Computed values

Crystal	Space group	Case	Method	Remark	Result
Ti8AlS9	R3m	far pair	GFN1-xTB (tight binding)	doubtful: it includes the strain energy of another functional's geometry	pair interaction energy E_int (negative values indicate attraction) 0.726 eV
YMnCo4	#216	point defect V_Y^{×}, 24-atom simulation cell	r²SCAN	-	N(E) within ~0.4 eV of EF 0.763 states/eV per atom; spin polarization near the Fermi level -67.07 %; largest local magnetic moment (spin contribution) 3.986 Bohr magnetons
Co2PtPd	#129	(100)-oriented surface, 5.3-Å-thick slab	HSE06	-	theoretical band gap 0.00 eV
Ta5Rh4Pt	#123	-	PET-OMat-S (machine-learned potential)	-	E_f -0.50 eV atom⁻¹
V3W3Ge2	#155	(10-10)-oriented surface, 3.9-Å-thick slab	vdW-DF3-opt2	-	N(E) within ~0.2 eV of EF 1.028 states/eV per atom
Hf4ZrS8Te2	-	point defect V_S^{×} (site 2 of 4) in a sheet, 30-atom simulation cell	HSE06	-	theoretical widest DOS gap near the Fermi level EF 0.552 eV; theoretical occupied-unoccupied gap 0.552 eV
Hf3N	R-3c	-	GGA-PBEsol	-	C33 265.8 GPa; C44 95.73 GPa; ν (Hill average) 0.272; longitudinal sound velocity vl (polycrystalline) 4.516 km s⁻¹; transverse sound velocity vt of the polycrystalline aggregate 2.527 km s⁻¹; Debye temperature from elastic constants 326.2 K
Pt2GaSi	P21/m	(001) surface, 6.2 Å film	GGA-PBEsol	-	work function Φ 3.95 eV
Zr3CAs	#63	point defect P_As, 1 of 6 replaced	r²SCAN	-	lattice parameter a 3.513 Å; length of lattice vector b 11.17 Å; c lattice constant 8.761 Å; avg. dopant–NN distance (8 neighbors) 2.798 Å; change in average atomic volume -0.593 %
Co3Pd2CuSe8	#160	point defect Bi_Pd (4-fold site), 1 of 4 replaced	GGA-PBEsol	-	substitution energy E_sub 1.63 eV
Y3RhAl3Sn2	P-62m	-	GGA-PBEsol	-	lowest optical phonon frequency at Γ (imaginary shown as negative) 109.0 cm^-1
ZrTaSe2Te2	#164	point defect Ta_Te^{×}, 24-atom simulation cell, with respect to the elemental phases	r2SCAN-L	doubtful: it includes the strain energy of another functional's geometry	defect formation enthalpy ΔHf 2.89 eV